1. Si(110) with a monolayer of H (one on each outermost Si atom), etch step (*Si)(*SiH)2SiF + H2O(g) → (*SiH)2SiF(OH) + *SiH (H2O breaking the Si-Si back bond), 1.25 nm² cell: transition-state theory on HSE06-D3(BJ)//r²SCAN+rVV10 with a CCSD(T) cluster correction (remark: r2SCAN+rVV10 missed its lab check on barriers; a higher saddle may lie on the way) decadic logarithm of the barrier-crossing frequency per vacant site in s⁻¹ from the gas at 1 Torr and 25 °C -18.6, decadic logarithm of the barrier-crossing frequency per vacant site in s⁻¹ from the gas at 1 Torr and 250 °C -9.6, decadic logarithm of the barrier-crossing frequency per vacant site in s⁻¹ from the gas at 1 Torr and 600 °C -4.7, log10 k (k in s⁻¹, reaction from the adsorbed state, 25 °C) -12.6, log10 k (k in s⁻¹, reaction from the adsorbed state, 250 °C) -2.6
2. low-cristobalite SiO₂(101) with 4.9 single silanol groups per square nanometre, reaction O-Si(nPr)Cl2* + H → O-SiCl2* + C3H8 (ligand's removal by a hydrogen atom; following O-H* + Si(nPr)Cl3 → O-Si(nPr)Cl2* + HCl; the grafted Si is bonded to one O of the surface), 1.63 nm² cell: transition-state theory on rev-vdW-DF2//r²SCAN+rVV10 (remark: not checked against measurements) log10 of the number of barrier crossings per second per free site from the gas at 1 Torr, 100 °C -6.4, log10 of the number of barrier crossings per second per free site from the gas at 1 Torr, 200 °C -3.9, log10 of the number of barrier crossings per second per free site from the gas at 1 Torr, 300 °C -2.2, log10 of the number of barrier crossings per second per free site from the gas at 1 Torr, 400 °C -1.1